Calculated properties

Ag [Fm-3m], Ga_Ag at the 1/2⟨110⟩ edge dislocation, b = 1/2⟨110⟩, line direction ⟨112⟩, slip plane (111), defect spacing of 9.9 Å along the line
functional: PBEsol
shortest bond length of Ga at the dislocation core: 2.67 Å
Loewdin partial charge of the gallium atom at the dislocation core: -1.30 e
lowest-energy site to core center distance: 5.5 Å
excess Voronoi volume of its most stable site in the clean dislocation core: -2.0 %

Na2Si2O5 in the amorphous state, reaction Na-O + H2 → Na-H + H-O of one molecule with one Na-O bond, at one 2.41 Å bond picked for a low transition state, with the attacked Na bonded to 4 O, and the leaving O to 1 Si and 4 Na at angles of 76°, 89°, 112° and 137° to the bond
functional: r2SCAN on r2SCAN+rVV10 geometries
remark: barely checked against measurements; a learned potential made the glass; other bonds change too; probably about 0.2 eV too low, to judge by coupled cluster on molecules; the search is unsure in glasses with a metal; includes the molecule's move from another atom, where it may react more easily
activation energy E_a from the lowest-energy pre-reaction state at the bond: 1.33 eV

gaseous CCl4, name: carbon tetrachloride
functional: binary-encounter-Bethe (BEB) theory on G0W0 levels//ωB97X-D3(BJ)
remark: not checked against measurements
total electron ionization cross section at 12 eV: 0.0781 Å²
total electron ionization cross section at 15 eV: 1.82 Å²
total electron ionization cross section at 20 eV: 5.31 Å²
total electron ionization cross section at 30 eV: 10.3 Å²
total electron ionization cross section at 50 eV: 14.3 Å²
total electron ionization cross section at 70 eV: 15.0 Å²

CH3CHOH adsorbed on Ru(0001) precovered with 1.3 dmbd per nm², 1.59 nm² cell, dmbd: 2,3-dimethylbutadiene
functional: RPBE//rev-vdW-DF2
remark: the same calculation in rev-vdW-DF2 missed its lab check on clean surfaces
formation energy w.r.t. CH4(g) + H2O(g) + H2(g): 2.78 eV

formation of cyclo[C(CH2CH3)CH2CH2CHCH]* and H* from cyclo[C(CH2CH3)CH2CH2CH2CH]* on the Ir(100) facet
functional: harmonic transition-state theory on r2SCAN+rVV10//rev-vdW-DF2
remark: the same calculation in rev-vdW-DF2 missed its lab check on barriers
log10 of the forward rate coefficient in s⁻¹ at 200 °C: 10.4
log10 of the forward rate coefficient in s⁻¹ at 300 °C: 10.9
log10 of the forward rate coefficient in s⁻¹ at 400 °C: 11.2
log10 of the site-normalized backward rate constant in s⁻¹ at unit coverages, 300 °C: 4.6
log10 of the fraction of gas-phase collisions with the surface that lead to reaction at 300 °C: 0.0

rutile SnO2 [P42/mnm], Ag on Sn's site, charge -1, spin 1, about D2h symmetry, nucleus: Sn with 6 O at 2.02 to 2.08 Å, 3.71 Å from the atom with the most spin, mean of 4 alike
functional: DD-PBE0 on HSE06 geometries
spin-up minus spin-down electron count in the atom's Voronoi cell: 0.001 electrons

hydroxylated monoclinic HfO2(-111), with 2.3 terminal OH and 2.3 bridging OH per nm², reaction O-H* + O-AlMe(OiPr)* → (O)2Al(OiPr)* + CH4 (later ligand exchange; following O-H* + AlMe2(OiPr) → O-AlMe(OiPr)* + CH4; the grafted Al is bonded to one O and one OH of the surface), 1.31 nm² cell
functional: r2SCAN+rVV10
transition-state Bader charge of the reacting O atom: -1.44 e
transition-state Bader charge of the reacting H atom: 0.41 e
transition-state Bader charge of the reacting Al atom: 2.54 e
transition-state Bader charge of the reacting C atom: -0.62 e

Si, Zn_Si–Sb_Si pair, M_tot = 1 μ_B at q = 0, M_tot = 0 μ_B at q = -1
functional: DD-r2SCAN
remark: the carrier changes its orbital on the way; from an extrapolated curve; such barriers missed their lab check, and real ones can be far lower
E_b,n (classical, CC diagram, q = 0 before capture): 0.85 eV
classical barrier for hole capture at charge state -1 (configuration-coordinate diagram): 0.18 eV

non-crystalline InGaZnO4 formed by cooling at 3 kelvin per picosecond, In atom (neighbours O at 2.08, 2.12, 2.13, 2.15, 2.22 and 2.25 Å; nearest metal Ga at 2.93 Å; 6.33 Å from the defect) at an O vacancy holding one H (charge 0; as H on metal; the missing O was bonded to 1 In and 2 Ga; nearest metals Ga at 1.8 Å, Ga at 2.2 Å, In at 2.4 Å, In at 3.2 Å and In at 3.7 Å)
functional: r2SCAN
remark: not checked against measurements; a learned potential made the glass; it may ionize in a larger cell; this method's Ga and In couplings were 30 to 70% too small in two measured radicals; the isotropic part lacks core polarization; this form is never the stable one in HSE06
isotropic hyperfine interaction with the indium-115 nucleus: 147 MHz
A_min(¹¹⁵In) (hyperfine principal value of smallest magnitude): 146 MHz
principal value of A(¹¹⁵In) with the second-largest magnitude: 146 MHz
largest-magnitude eigenvalue of the In-115 hyperfine matrix: 150 MHz

bare GaN(10-10), W atom (in F5W; bonded to 5 F, and to N of the surface) of the adsorbed product of the step WF6 → WF5* + F*, coverage 1.01 per nm²
functional: PBEsol ΔSCF on r2SCAN+rVV10 geometries
remark: its lab check passed, but had no case like this; its calibration, in a metal, may not carry over; the product may have lower forms; less sure, as electrons probably drifted into a level that the hole pulls down; functionals disagree widely; less sure for a transition metal in a compound
W 4f7/2 binding energy (referenced to the vacuum level of the adsorbate-free surface, calibrated to one measured line): 40.79 eV

aqueous [WF5(OH)]⁻, octahedral, doublet
functional: B3LYP-D4/C-PCM with no outer waters
max. harmonic vib. freq.: 3721 cm-1

gaseous Sc(NH2)(NEtMe)2, name: amidobis(ethylmethylamido)scandium
functional: binary-encounter-Bethe (BEB) theory on G0W0 levels//ωB97X-D3(BJ)
remark: not checked against measurements
Maxwellian electron-impact ionization rate coefficient at T_e = 2 eV: 1.3e-15 m³/s
Maxwellian electron-impact ionization rate coefficient at T_e = 3 eV: 8.5e-15 m³/s
Maxwellian electron-impact ionization rate coefficient at T_e = 5 eV: 4.8e-14 m³/s
Maxwellian electron-impact ionization rate coefficient at T_e = 10 eV: 2.3e-13 m³/s